Calculated properties

SrN2Br2 (C2/m, No. 12) / r2SCAN+rVV10 shifted to the HSE06 gap / n(0): 1.59 / optical permittivity ε_opt: 2.52 / refractive index n (λ = 589 nm): 1.61 / Δn (long-wavelength limit): 0.067 / birefringence (λ = 589 nm): 0.069 / Abbe's number: 41
BaCl2·2H2O (P21/c, No. 14) / r2SCAN shifted to the HSE06 gap / n(0): 1.67 / optical permittivity ε_opt: 2.77 / refractive index n (λ = 589 nm): 1.68 / Δn (long-wavelength limit): 0.026 / birefringence (λ = 589 nm): 0.028 / Abbe's number: 52; vs experiment: refractive index = 1.646 (monoclinic, anisotropic crystal)
Cu2MgSiSeS3 (Cm) / r2SCAN shifted to the HSE06 gap / n(0): 2.44 / optical permittivity ε_opt: 5.95 / refractive index n (λ = 589 nm): 2.58 / Δn (long-wavelength limit): 0.082 / birefringence (λ = 589 nm): 0.105 / absorption threshold for vertical transitions at α = 1 μm⁻¹: 2.81 eV
C10H24Br6Ga2P2 (P-1, No. 2) / r2SCAN+rVV10 shifted to the HSE06 gap / n(0): 1.75 / optical permittivity ε_opt: 3.05 / refractive index n (λ = 589 nm): 1.78 / Δn (long-wavelength limit): 0.051 / birefringence (λ = 589 nm): 0.054 / Abbe's number: 36
FrLiMgPo2 (I-4m2, No. 119) / r2SCAN+rVV10 shifted to the HSE06 gap / n(0): 2.40 / optical permittivity ε_opt: 5.76 / refractive index n (λ = 589 nm): 2.70 / Δn (long-wavelength limit): 0.005 / birefringence (λ = 589 nm): 0.011 / absorption threshold for vertical transitions at α = 1 μm⁻¹: 2.15 eV
thallium scandium fluoride (TlSc2F7) (Cmmm, No. 65) / r2SCAN shifted to the HSE06 gap / n(0): 1.63 / optical permittivity ε_opt: 2.66 / refractive index n (λ = 589 nm): 1.65 / Δn (long-wavelength limit): 0.018 / birefringence (λ = 589 nm): 0.021 / Abbe's number: 53
C4H14GaN (Pnma, No. 62) / r2SCAN+rVV10 shifted to the HSE06 gap / n(0): 1.58 / optical permittivity ε_opt: 2.49 / refractive index n (λ = 589 nm): 1.60 / Δn (long-wavelength limit): 0.019 / birefringence (λ = 589 nm): 0.021 / Abbe's number: 47
BaAgSeI (R-3m, No. 166) / r2SCAN+rVV10 shifted to the HSE06 gap / n(0): 2.26 / optical permittivity ε_opt: 5.10 / refractive index n (λ = 589 nm): 2.44 / Δn (long-wavelength limit): 0.038 / birefringence (λ = 589 nm): 0.082 / absorption threshold for vertical transitions at α = 1 μm⁻¹: 2.47 eV
indium protactinium bromide (InPaBr6) (C2/m, No. 12) / r2SCAN+rVV10 shifted to the HSE06 gap / n(0): 2.05 / optical permittivity ε_opt: 4.22 / refractive index n (λ = 589 nm): 2.19 / Δn (long-wavelength limit): 0.158 / birefringence (λ = 589 nm): 0.243 / absorption threshold for vertical transitions at α = 1 μm⁻¹: 2.81 eV
sodium lithium manganese chloride (NaLiMnCl4) (Imma, No. 74) / r2SCAN+U shifted to the HSE06 gap / n(0): 1.67 / optical permittivity ε_opt: 2.79 / refractive index n (λ = 589 nm): 1.69 / Δn (long-wavelength limit): 0.018 / birefringence (λ = 589 nm): 0.019 / Abbe's number: 45
C10H18O4Sn2 (P-1) / r2SCAN+rVV10 shifted to the HSE06 gap / n(0): 1.71 / optical permittivity ε_opt: 2.93 / refractive index n (λ = 589 nm): 1.75 / Δn (long-wavelength limit): 0.155 / birefringence (λ = 589 nm): 0.179 / Abbe's number: 27
potassium mercury plutonium sulfide (KHgPuS3) (Cmcm, No. 63) / r2SCAN+rVV10 shifted to the HSE06 gap / n(0): 2.34 / optical permittivity ε_opt: 5.50 / refractive index n (λ = 589 nm): 2.62 / Δn (long-wavelength limit): 0.228 / birefringence (λ = 589 nm): 0.418 / absorption threshold for vertical transitions at α = 1 μm⁻¹: 2.07 eV
CdV2O2F8 (P-1, No. 2) / r2SCAN+rVV10 shifted to the HSE06 gap / n(0): 1.74 / optical permittivity ε_opt: 3.01 / refractive index n (λ = 589 nm): 1.77 / Δn (long-wavelength limit): 0.204 / birefringence (λ = 589 nm): 0.216 / Abbe's number: 36
potassium sodium yttrium bromide (KNa2YBr6) (R3, No. 146) / r2SCAN+rVV10 shifted to the HSE06 gap / n(0): 1.72 / optical permittivity ε_opt: 2.94 / refractive index n (λ = 589 nm): 1.75 / Δn (long-wavelength limit): 0.002 / birefringence (λ = 589 nm): 0.002 / Abbe's number: 33
La2MnCdAs2O2 (P-4m2) / r2SCAN shifted to the HSE06 gap / n(0): 2.97 / optical permittivity ε_opt: 8.81 / refractive index n (λ = 589 nm): 3.57 / Δn (long-wavelength limit): 0.172 / birefringence (λ = 589 nm): 0.371 / absorption threshold for vertical transitions at α = 1 μm⁻¹: 1.95 eV
rubidium erbium molybdenum oxide (Rb5ErMo4O16) (P2/c, No. 13) / r2SCAN shifted to the HSE06 gap / n(0): 1.81 / optical permittivity ε_opt: 3.29 / refractive index n (λ = 589 nm): 1.85 / Δn (long-wavelength limit): 0.019 / birefringence (λ = 589 nm): 0.021 / Abbe's number: 34